Computed values

When a Ga₃N₂P(100) slab [Imm2] (film 5.1 angstroms in thickness) is calculated with r2SCAN+D3(BJ), the IP is 5.5 eV. We ran HISS on a Tl₂ReCl₆(111) slab [Fm3̄m] (film 11.2 angstroms in thickness) (remark: not the ground state) and found that its IP is 7.4 eV. We ran AM05 on a (100) slab of SrZnAsF (roughly 8 Å in thickness, outermost As sites occupied by Bi) and found that its IP is 2.5 eV. We ran DFT-PBEsol on a RbNbCl₆(112̄0) slab [R3̄] (film 4.7 angstroms in thickness) and found that its IP is 7.4 eV. When a BaAg₂GeS₄(001) slab [I222] (film 4.0 angstroms in thickness) is calculated with HLE17, the IP is 6.8 eV. When the (001) surface of K2NiF4-type Ca2SiO4 [I4/mmm] (17.4 Å film) is calculated with DFT-HSE06, the IP is 4.8 eV. We ran r2SCAN+SOC on a Cs₂SnCl₆(101̄0) slab [P3̄m1] (film 6.2 angstroms in thickness) and found that its IP is 6.5 eV. When an Y₄N₂S₂Se(010) slab [C2/m] (film 3.8 angstroms in thickness) is calculated with DFT-PBEsol, the IP is 5.5 eV. When a CdHg₂Zn₂Se₅(112̄0) slab [R3m] (film 8.4 angstroms in thickness) is calculated with DFT-PBEsol, the IP is 5.5 eV. When an Y₂Sc₃GaN₆(100) slab [C2/m] (film 6.9 angstroms in thickness) is calculated with HISS, the IP is 3.7 eV. We ran TASK on a rock-salt SrS(110) slab [Fm3̄m] (film 10.6 angstroms in thickness) and found that its IP is 4.0 eV. When a MgCu₂SiSe₃Te(010) slab [Cm] (film 8.2 angstroms in thickness) is calculated with DFT-HSE06, the IP is 6.1 eV. When a SrNiH₆(112̄0) slab [R3̄m] (film 9.3 angstroms in thickness) is calculated with DFT-PBEsol, the IP is 5.4 eV. When an In₄AlP₅(100) slab [I4̄m2] (film 6.1 angstroms in thickness) is calculated with DFT-r2SCAN, the IP is 5.4 eV. When a free-standing 2D crystal of BeTlSbCl₆ [P3] (2-layer slab) is calculated with r2SCAN+rVV10 (remark: doubtful), the IP is 4.6 eV. We ran DFT-HSE06 on the (100) surface of Ga3NPAs [Imm2] (5.5 Å film) and found that its IP is 5.0 eV.